DFT results

## Cu2BiAlOSe3 (P1)
r2SCANh results
volume per atom: 21 Å3/atom

## SrHgSn (P63mc), +2% [0001] uniaxial strain
rev-vdW-DF2 results
volume per atom: 30 Å3/atom

## Be2CuAlTe4 (I-42m), under 1.5 GPa pressure
LDA results
volume per atom: 23 Å3/atom

## LaRh2P2 (I4/mmm)
PET-OMat-S (machine-learned potential) results
volume per atom: 18 Å3/atom

## LuSi2NbO8 (I-4)
PET-OMat-S+D3(BJ) (machine-learned potential) results
volume per atom: 10 Å3/atom

## Ga3Al3N5As (P3m1)
PBEsol results
volume per atom: 12 Å3/atom

## Ca4Ag (I4/m)
PET-OMAD-S (machine-learned potential) results
volume per atom: 34 Å3/atom

## HfZr4Au (P4/mmm)
HSE06 results
volume per atom: 22 Å3/atom

## InCuHfSe3 (Cmcm)
PET-OMat-S (machine-learned potential) results
volume per atom: 24 Å3/atom

## Ca2ZnO3 (Immm)
PBEsol results
volume per atom: 13 Å3/atom

## MgRuO4Cl (C2/m)
PBEsol results
volume per atom: 18 Å3/atom

## Al2Zr2Zn (I4/mmm)
LDA results
volume per atom: 17 Å3/atom